Calculated properties

Crystal, Space group, Case, Theory, Remark, Result, observed
Pd2CuIn, I4/mmm, -, LDA, doubtful: it includes the strain energy of another functional's geometry, formation energy -0.41 eV/atom, -
AtCl3, Cmc21, +5.4% shear strain between [100] and [001], rVV10, doubtful: it relaxed to a cell whose proportions differ from the given one's by over 8%, energy relative to the unstrained cell 1.248 meV/atom; shear stress 0.239 GPa, -
Mg₂CdZnO₄, "P4̄m2, tetragonal", -, PBEsol, -, elastic constant C33 138.4 GPa; elastic constant C44 52.51 GPa; Poisson's ratio (Hill average) 0.371; longitudinal speed of sound in a polycrystal 5.951 km/s; transverse speed of sound in a polycrystal 2.694 km/s; elastic Debye temperature 386.6 K, -
hexagonal CrSi₂, -, -1% biaxial strain in the (0001) plane, HSE06, -, theoretical band gap 1.43 eV, "unstrained CrSi2 (C40, P6222): band gap = 0.35 eV (thermal gap, resistivity and Hall effect)"